Calculated properties

C<sub>12</sub>H<sub>12</sub>CuN<sub>10</sub>O<sub>6</sub> in P-1, No. 2 by r2SCAN+rVV10 shifted to the HSE06 gap => long-wavelength refractive index 1.74, high-frequency relative permittivity 3.03, real refractive index (589 nm) 1.77, Δn (long-wavelength limit) 0.160, refractive-index anisotropy at 589 nm 0.167, Abbe number 34
InMnBrCl<sub>2</sub> in P2<sub>1</sub>/m, No. 11 by r2SCAN+U+rVV10 shifted to the HSE06 gap => long-wavelength refractive index 2.02, high-frequency relative permittivity 4.06, real refractive index (589 nm) 2.10, Δn (long-wavelength limit) 0.075, refractive-index anisotropy at 589 nm 0.093, Abbe number 16
Ge<sub>2</sub>Sb<sub>2</sub>Se<sub>5</sub> in P-3m1, No. 164 by r2SCAN+rVV10 shifted to the HSE06 gap => long-wavelength refractive index 5.41, high-frequency relative permittivity 29.3, real refractive index (589 nm) 5.65, Δn (long-wavelength limit) 0.321, refractive-index anisotropy at 589 nm 1.747, direct absorption onset at α = 1 μm⁻¹ 0.82 eV
Ti<sub>3</sub>Ba<sub>4</sub>O<sub>10</sub> in I4/mmm, No. 139 by r2SCAN shifted to the HSE06 gap => long-wavelength refractive index 2.21, high-frequency relative permittivity 4.90, real refractive index (589 nm) 2.30, Δn (long-wavelength limit) 0.031, refractive-index anisotropy at 589 nm 0.032, Abbe number 19